First-principles data

When the elementary step Ni(CH3CH(CH3)NCHCHNC(CH3)CH3)* ⟶ Ni* + CH3CH(CH3)NCHCHNC(CH3)CH3* on Al/Ni-terminated NiAl(110) is calculated with rev-vdW-DF2 (remark: an earlier saddle may be higher; the saddle is mainly another motion than the bond's breaking), the Ni-C distance in the transition state (breaking bond) is 2.95 Å, the magnitude of the transition state's imaginary frequency (rigid slab) is 109 cm-1, the net Bader charge on the adsorbate in the transition state is -1.75 e and the zero-point correction to the forward barrier is -0.04 eV.

We ran rev-vdW-DF2 on the reaction Ni(CH2CHCH2)* + H* → Ni* + CH3CHCH2* on Ni/Si-terminated NiSi(111) (remark: the saddle is only one stage's, and another may be higher; DFT didn't follow the whole path) and found that its Ni-C distance in the transition state (breaking bond) is 2.02 Å, its C-H distance in the transition state (forming bond) is 1.61 Å, its magnitude of the transition state's imaginary frequency (rigid slab) is 864 cm-1, its net Bader charge on the adsorbate in the transition state is -0.60 e and its zero-point correction to the forward barrier is -0.07 eV.

When the Ni(CH2CHCH2)2* fragmentation step giving Ni(CH2CHCH2)* + CH2CHCH2* on an Ni(111) slab is calculated with rev-vdW-DF2 (remark: close to its periodic image, so may depend on the cell's size; it probably has a faster way to split; DFT didn't follow the whole path), the Ni-C distance in the transition state (breaking bond) is 3.30 Å, the magnitude of the transition state's imaginary frequency (rigid slab) is 43 cm-1, the net Bader charge on the adsorbate in the transition state is -0.43 e and the zero-point correction to the forward barrier is -0.02 eV.